Calculations on the reaction Ir(cod)(Cp)* → Ir(Cp)* + cod* on Ir(211) precovered with 7.7 O per nm² (1.82 nm² cell, cod: 1,5-cyclooctadiene) with optB88-vdW//rev-vdW-DF2 (remark: the same calculation in rev-vdW-DF2 missed its lab check on clean surfaces' barriers; the clean surface was searched harder than the layer; it binds differently on the clean surface; the clean surface's value is doubtful) yield a difference in gas-referenced transition-state energy between the covered and clean surfaces (covered − clean) of -1.39 eV.

Calculations on the reaction AlH3(N(CH3)3)* → AlH3* + N(CH3)3* on Rh(111) precovered with 1.3 hfac per nm² (1.57 nm² cell, hfac: hexafluoroacetylacetonate) with RPBE//rev-vdW-DF2 (remark: the clean surface was searched harder than the layer; only an estimate, as no saddle converged; the clean surface's value is doubtful; the clean surface's cell may differ in width) yield a difference in gas-referenced transition-state energy between the covered and clean surfaces (covered − clean) of 0.82 eV.

Calculations on the surface reaction N$_{2}$H$_{4}$* → NH$_{2}$NH* + H* over Ru(10-15) at a chd coverage of 1.2 per nm² (1.69 nm² cell, chd: 1,3-cyclohexadiene) with RPBE//rev-vdW-DF2 (remark: the clean surface's cell may differ in width) yield a difference in gas-referenced transition-state energy between the covered and clean surfaces (covered − clean) of 0.63 eV.

With RPBE//rev-vdW-DF2, we obtain for the reaction chd* → cyclo[CH2CHCHCHCHCH]* + H* on Mo(110) precovered with 2.3 (Cp) per nm² (1.75 nm² cell, chd: 1,3-cyclohexadiene) (remark: the clean surface's cell may differ in width) a difference in gas-referenced transition-state energy between the covered and clean surfaces (covered − clean) of 1.05 eV.